formula, symmetry, system, method, remark, result
Au3 Ba2 Si1, "Pmm2, no. 25", "neutral silicon vacancy defect (Vac(Si)), 24-atom supercell", r2SCAN+rVV10, -, mean density of states in a window of roughly ±0.4 eV centred on E_F 0.501 states/eV per atom
Cu2 Lu2 Pb1 Se6 Sr1, "Amm2, no. 38", -, PET-OMat-S (machine-learned potential), -, largest normal-mode wavenumber at the simulation cell's Brillouin-zone center 181.9 cm⁻¹; ΔE_mix vs. Cmcm LuCuPbSe3 and Cmcm LuCuSrSe3 0.578 meV/atom
La4 Pd2 Sn5, "C2/m, no. 12", -, r2SCAN+SOC, doubtful: it includes the strain energy of another functional's geometry, heat of formation -0.93 eV per atom
ordered PbS0.2Se0.8(001) surface, "I4/m, no. 87", slab thickness = 12.1 Å, r²SCAN, -, electron affinity χ 3.15 eV